Simulation summary

When orthorhombic LaGaO3 (space group Pnma, No. 62) is calculated with derived from a search for surface states (r2SCAN) (remark: may differ on a face or cut of like energy), the share of the crystal's semilocal gap that the face keeps is 76 %.
When Sr2SnO4 (space group P4_2/ncm, No. 138) is calculated with derived from a search for surface states (r2SCAN), the share of the crystal's semilocal gap that the face keeps is 92 %.
We ran derived from a search for surface states (r2SCAN) on pyrochlore Er2Sn2O7 (remark: a learned potential puts a cut that couldn't be used 0.39 J/m² lower; 4f levels left out) and found that its share of the crystal's semilocal gap that the face keeps is 44 %.
We ran derived from a search for surface states (r2SCAN) on spinel MgGa2O4 (space group Fd-3m, No. 227) (remark: may differ on a face or cut of like energy) and found that its share of the crystal's semilocal gap that the face keeps is 84 %.
We ran derived from a search for surface states (r2SCAN) on orthorhombic ZnGeN2 (remark: may differ on a face or cut of like energy) and found that its share of the crystal's semilocal gap that the face keeps is 89 %.
When Hf3SnO8 (space group P2, No. 3) is calculated with derived from a search for surface states (r2SCAN), the share of the crystal's semilocal gap that the face keeps is 77 %.
We ran derived from a search for surface states (r2SCAN) on byströmite (MgSb2O6) (remark: may differ on a face or cut of like energy) and found that its share of the crystal's semilocal gap that the face keeps is 50 %.
We ran derived from a search for surface states (r2SCAN) on scheelite-type AgTcO4 (space group I41/a) (remark: may differ on a face or cut of like energy) and found that its share of the crystal's semilocal gap that the face keeps is 96 %.
When Ti2SnO6 (space group P4_2/mnm, No. 136) is calculated with derived from a search for surface states (r2SCAN), the share of the crystal's semilocal gap that the face keeps is 97 %.
When BaLaCuSe3 (space group Pnma, No. 62) is calculated with derived from a search for surface states (r2SCAN) (remark: may differ on a face or cut of like energy), the share of the crystal's semilocal gap that the face keeps is 58 %.
We ran derived from a search for surface states (r2SCAN) on SrGeO4H2 (space group I-42d) and found that its share of the crystal's semilocal gap that the face keeps is 86 %.
When CdP2 (space group Pna21) is calculated with derived from a search for surface states (r2SCAN+rVV10), the share of the crystal's semilocal gap that the face keeps is 100 %.
When CuZn2GaTe4 (space group I-42m, No. 121) is calculated with derived from a search for surface states (r2SCAN+rVV10) (remark: may differ on a face or cut of like energy), the share of the crystal's semilocal gap that the face keeps is 100 %.
We ran derived from a search for surface states (r2SCAN+rVV10) on Ba2CdSe3 (space group Pnma, No. 62) and found that its share of the crystal's semilocal gap that the face keeps is 96 %.
We ran derived from a search for surface states (r2SCAN) on double perovskite Sr2CaWO6 (space group P2_1/c, No. 14) (remark: may differ on a face or cut of like energy) and found that its share of the crystal's semilocal gap that the face keeps is 82 %.
When MgCd2S3 (space group Cmc2_1, No. 36) is calculated with derived from a search for surface states (r2SCAN+rVV10) (remark: may differ on a face or cut of like energy), the share of the crystal's semilocal gap that the face keeps is 97 %.
We ran derived from a search for surface states (r2SCAN+rVV10) on HgCd3Te4 (space group P-43m) (remark: may differ on a face or cut of like energy) and found that its share of the crystal's semilocal gap that the face keeps is 100 %.
When zinc blende ZnS is calculated with derived from a search for surface states (r2SCAN+rVV10), the share of the crystal's semilocal gap that the face keeps is 100 %.
When CuAu-ordered InGaP2 (space group P-4m2, No. 115) is calculated with derived from a search for surface states (r2SCAN) (remark: may differ on a face or cut of like energy), the share of the crystal's semilocal gap that the face keeps is 82 %.
When CuAl3P2Se2 (space group P-4m2) is calculated with derived from a search for surface states (r2SCAN), the share of the crystal's semilocal gap that the face keeps is 100 %.
We ran derived from a search for surface states (r2SCAN) on GaAl7N8 (space group Cm, No. 8) (remark: may differ on a face or cut of like energy) and found that its share of the crystal's semilocal gap that the face keeps is 67 %.
When MgZrO3 (space group R3c) is calculated with derived from a search for surface states (r2SCAN) (remark: may differ on a face or cut of like energy), the share of the crystal's semilocal gap that the face keeps is 85 %.
When Sr2GeS4 (space group P21/m) is calculated with derived from a search for surface states (r2SCAN), the share of the crystal's semilocal gap that the face keeps is 100 %.
When Ag2Ga2Te3S (space group C2, No. 5) is calculated with derived from a search for surface states (r2SCAN+rVV10) (remark: may differ on a face or cut of like energy), the share of the crystal's semilocal gap that the face keeps is 100 %.
When Cd4ZnS5 (space group R3m) is calculated with derived from a search for surface states (r2SCAN+rVV10), the share of the crystal's semilocal gap that the face keeps is 100 %.
When Ba2Si5N8 (space group Pmn21) is calculated with derived from a search for surface states (r2SCAN), the share of the crystal's semilocal gap that the face keeps is 79 %.
When stannite-type Cu2CdSiTe4 is calculated with derived from a search for surface states (r2SCAN+rVV10), the share of the crystal's semilocal gap that the face keeps is 100 %.
When SrS2 (space group I4/mcm) is calculated with derived from a search for surface states (r2SCAN+rVV10) (remark: may differ on a face or cut of like energy), the share of the crystal's semilocal gap that the face keeps is 100 %.
We ran derived from a search for surface states (r2SCAN) on CaGe(BO3)2 (space group R-3) and found that its share of the crystal's semilocal gap that the face keeps is 80 %.
We ran derived from a search for surface states (r2SCAN) on HfW2O8 (space group C2/c, No. 15) and found that its share of the crystal's semilocal gap that the face keeps is 84 %.
We ran derived from a search for surface states (r2SCAN) on MgCdO2 (space group R-3m, No. 166) and found that its share of the crystal's semilocal gap that the face keeps is 95 %.
We ran derived from a search for surface states (r2SCAN) on CaCu2O4 (space group I4_1/a, No. 88) (remark: may differ on a face or cut of like energy) and found that its share of the crystal's semilocal gap that the face keeps is 91 %.